DFT results

When an isolated Pd adatom on the fully condensed, siloxane-capped α-quartz SiO₂(0001) surface is calculated with r²SCAN+rVV10 (remark: this method missed its lab check on metal adatoms), the adsorption energy relative to the free atom (negative = bound) is -0.575 eV.
When a single Ti adatom on bare CoSi2(111), ending in a Si-Co-Si trilayer is calculated with RPBE (remark: the same calculation in r2SCAN+rVV10 missed its lab check on metal adatoms), the adsorption energy relative to the free atom (negative = bound) is -6.009 eV.
When a single W adatom on Cu(111) with Ti in a quarter of its top layer is calculated with RPBE (remark: the same calculation in r2SCAN+rVV10 missed its lab check on metal adatoms; the adatom is metastable, as it's lower once it enters or rearranges the surface; the added element's arrangement is assumed), the adsorption energy relative to the free atom (negative = bound) is -3.542 eV.
We ran RPBE on an adsorbed Na monomer on Ru(0001) with a complete H adlayer occupying the threefold fcc sites (remark: the same calculation in r2SCAN+rVV10 missed its lab check on metal adatoms) and found that its adsorption energy relative to the free atom (negative = bound) is -1.747 eV.
When an isolated Co adatom on Mo(110) under 1.5% biaxial tensile strain is calculated with r²SCAN+rVV10 (remark: this method missed its lab check on metal adatoms; functionals disagree on its spin), the adsorption energy relative to the free atom (negative = bound) is -4.244 eV.
When one Zn adatom on a θ-TaN(0001) slab whose next N layer is wholly NH is calculated with rev-vdW-DF2 (remark: the same calculation in r2SCAN+rVV10 missed its lab check on metal adatoms; an idealized termination), the adsorption energy relative to the free atom (negative = bound) is -0.166 eV.
When an adsorbed Re monomer on the clean (001) surface of beta-Mo₂N is calculated with RPBE (remark: the same calculation in r2SCAN+rVV10 missed its lab check on metal adatoms; the adatom is metastable, as it's lower once it enters or rearranges the surface; functionals disagree on its spin), the adsorption energy relative to the free atom (negative = bound) is -4.283 eV.
When an isolated Nb atom on a single MoTe₂ layer is calculated with HSE06+D3(BJ)//r²SCAN+rVV10 (remark: the same calculation in r2SCAN+rVV10 missed its lab check on metal adatoms; the adatom is metastable, as it's lower once it enters or rearranges the surface), the adsorption energy relative to the free atom (negative = bound) is -2.478 eV.
When a single Cu adatom on Ti(0001) under 3% of biaxial compression is calculated with PBEsol (remark: the same calculation in r2SCAN+rVV10 missed its lab check on metal adatoms; the program warned about an electronic state; the clean slab's structure differs between functionals), the adsorption energy relative to the free atom (negative = bound) is -3.992 eV.
We ran rev-vdW-DF2 on a single Fe adatom on Si(100)-(2×1):Cl (1 Cl per Si dimer atom) (remark: the same calculation in r2SCAN+rVV10 missed its lab check on metal adatoms; the adatom is metastable, as it's lower once it enters or rearranges the surface; it lies within the top layers, so is no ordinary adatom) and found that its adsorption energy relative to the free atom (negative = bound) is -3.226 eV.
We ran r²SCAN+rVV10 on a single Mo adatom on Au(111) under 1.5% of biaxial tension (remark: this method missed its lab check on metal adatoms) and found that its adsorption energy relative to the free atom (negative = bound) is -2.605 eV.
When a single F atom adsorbed on monolayer hexagonal BN is calculated with rev-vdW-DF2 (remark: not checked against measurements), the adsorption energy relative to the free atom (negative = bound) is -2.002 eV.
We ran rev-vdW-DF2 on one Mn adatom on adsorbate-free wurtzite ZnO(101̄0) (remark: the same calculation in r2SCAN+rVV10 missed its lab check on metal adatoms; the adatom is metastable, as it's lower once it enters or rearranges the surface) and found that its adsorption energy relative to the free atom (negative = bound) is -2.397 eV.
We ran r²SCAN+rVV10 on a single Pd atom adsorbed on TiN(111) with a complete O overlayer at the bulk-continuation N sites (remark: this method missed its lab check on metal adatoms; an idealized termination) and found that its adsorption energy relative to the free atom (negative = bound) is -1.826 eV.
When Pd_1 on clean InP(110) is calculated with HSE06+D3(BJ)//r²SCAN+rVV10 (remark: the same calculation in r2SCAN+rVV10 missed its lab check on metal adatoms; the adatom is metastable, as it's lower once it enters or rearranges the surface; it lies within the top layers, so is no ordinary adatom), the adsorption energy relative to the free atom (negative = bound) is -3.261 eV.
We ran rev-vdW-DF2 on a single Y adatom on bare RuAl(110) (remark: the same calculation in r2SCAN+rVV10 missed its lab check on metal adatoms) and found that its adsorption energy relative to the free atom (negative = bound) is -5.687 eV.
We ran PBEsol on Ir single adatom on one-layer WS₂, 3% biaxial stretch (remark: the same calculation in r2SCAN+rVV10 missed its lab check on metal adatoms) and found that its adsorption energy relative to the free atom (negative = bound) is -3.908 eV.
When a single Os adatom on Pd(100) is calculated with PBEsol (remark: the same calculation in r2SCAN+rVV10 missed its lab check on metal adatoms; the adatom is metastable, as it's lower once it enters or rearranges the surface), the adsorption energy relative to the free atom (negative = bound) is -6.411 eV.
When Bi_1 on clean NiAl(110) is calculated with rev-vdW-DF2 (remark: the same calculation in r2SCAN+rVV10 missed its lab check on metal adatoms), the adsorption energy relative to the free atom (negative = bound) is -3.417 eV.
We ran r²SCAN+rVV10 on a single W adatom on Ta(110) with 0.25 ML Pb substituted into the top layer (remark: this method missed its lab check on metal adatoms; the adatom is metastable, as it's lower once it enters or rearranges the surface; the added element's arrangement is assumed) and found that its adsorption energy relative to the free atom (negative = bound) is -5.451 eV.
When a single F adatom on Hf(0001) is calculated with RPBE (remark: not checked against measurements; the program warned about an electronic state; the slab's magnetism may be an artefact), the adsorption energy relative to the free atom (negative = bound) is -6.091 eV.
We ran RPBE on an isolated Au adatom on W(110) under 1.5% biaxial tensile strain (remark: the same calculation in r2SCAN+rVV10 missed its lab check on metal adatoms) and found that its adsorption energy relative to the free atom (negative = bound) is -3.249 eV.
When a single Au adatom on diamond(111) passivated by one H per top-layer C atom is calculated with PBEsol (remark: the same calculation in r2SCAN+rVV10 missed its lab check on metal adatoms), the adsorption energy relative to the free atom (negative = bound) is -0.643 eV.
When a Pb monomer on Rh(100) is calculated with r²SCAN+rVV10 (remark: this method missed its lab check on metal adatoms; the program warned about an electronic state), the adsorption energy relative to the free atom (negative = bound) is -5.085 eV.
We ran PBEsol on a S monomer on Ag(100) (remark: not checked against measurements) and found that its adsorption energy relative to the free atom (negative = bound) is -4.498 eV.
When a single S adatom on clean NiSi(010) (Pnma setting with b as the shortest axis) is calculated with rev-vdW-DF2 (remark: not checked against measurements; probably depends on the cell's size; the thin slab distorts; the surface is metastable, as it has a lower form), the adsorption energy relative to the free atom (negative = bound) is -5.117 eV.
We ran r²SCAN+rVV10 on a single Ni adatom on a clean WC(0001) slab terminated by W (remark: this method missed its lab check on metal adatoms) and found that its adsorption energy relative to the free atom (negative = bound) is -4.547 eV.
When Mn single adatom on one-layer WSe₂, 3% biaxial stretch is calculated with rev-vdW-DF2 (remark: the same calculation in r2SCAN+rVV10 missed its lab check on metal adatoms; a closer site of lower spin may have been missed), the adsorption energy relative to the free atom (negative = bound) is -0.537 eV.
We ran PBEsol on a single W adatom on Al(111) with 0.25 ML In substituted into the top layer (remark: the same calculation in r2SCAN+rVV10 missed its lab check on metal adatoms; the adatom is metastable, as it's lower once it enters or rearranges the surface; functionals disagree on its spin; the added element's arrangement is assumed) and found that its adsorption energy relative to the free atom (negative = bound) is -5.666 eV.
When atomic Ni on a single SnS₂ sheet (1T polytype, isolated adatom) is calculated with PBEsol (remark: the same calculation in r2SCAN+rVV10 missed its lab check on metal adatoms), the adsorption energy relative to the free atom (negative = bound) is -5.238 eV.